## rubidium mercury thallium chloride RbHgTlCl6 (P312), lattice fixed to that of CsHgTlCl6
r2SCAN results
mean electron mass: 0.98 m_e

## Na3Ba3Sb2Bi (P-62m), +1.2% shear deformation between [11-20] and [0001]
r2SCAN results
mean electron mass: 0.24 m_e

## LaYO3 (P2/c)
PBEsol results
mean electron mass: 1.81 m_e

## barium scandium copper sulfide BaScCuS3 (Cmcm)
PBEsol results
mean electron mass: 0.71 m_e

## CuAgSc2S3Te (Cm)
MS2 results
mean electron mass: 0.88 m_e

## Zr2Sn2S7Se (P3m1)
r2SCAN+D3(BJ) results
mean electron mass: 0.64 m_e

## C6H8O4 (P1), 4 GPa
r2SCAN+D3(BJ) results
remark: doubtful: the cell's symmetry or starting geometry may have kept it from a lower structure
mean electron mass: 2.35 m_e

## aluminum silicide Al6Si5 (R-3c), +2% [0001] uniaxial strain, lateral dimensions fixed
TPSS results
mean electron mass: 0.23 m_e

## silver zinc aluminum sulfide Ag2ZnAl2S5 (Cm)
PBEsol results
mean electron mass: 0.20 m_e

## cesium rubidium sodium arsenide CsRbNaAs (P63mc), 4 GPa
PBEsol results
mean electron mass: 0.17 m_e

## MgO (Pm-3m)
HSE06 results
mean electron mass: 0.30 m_e

## HfHg3Se2Br6 (P21/c)
LDA results
mean electron mass: 0.41 m_e

## ZnCd3Se2Te2 (R3m)
r2SCAN results
mean electron mass: 0.09 m_e

## KGaBr6 (P1), -3% uniaxial strain along [001], other dimensions held
LDA results
remark: doubtful: the k-points may have missed a band edge, or a crossing of bands
mean electron mass: 2.26 m_e

## LiTiPtGa intermetallic (F-43m)
LDA results
mean electron mass: 0.73 m_e

## SiCl2F3I (Cmce), 2 GPa
HSE06+D3(BJ) results
mean electron mass: 1.29 m_e